Simulation summary

compound; case; method; RPA-corrected platinum vacancy formation energy [eV]
L12 TiPt3; point defect V_Pt^0; r2SCAN with the RPA's correction; 2.20